First-principles data

Task: estimate the HSE06 result for the (010) face of Rb5H3Cl2 (space group C2/m) (8.7 Å film) (remark: doubtful: the cells may differ in a second way, such as a distortion that only some of them made, so their differences needn't come from the stated change).
Answer: electron affinity 0.70 eV

Q: What does BLYP give for the (100) face of CaRuNiSi2 (space group I-4m2) (4.0 Å film) (remark: doubtful: it includes the strain energy of another functional's geometry)?
A: The surface energy is 1.32 J/m².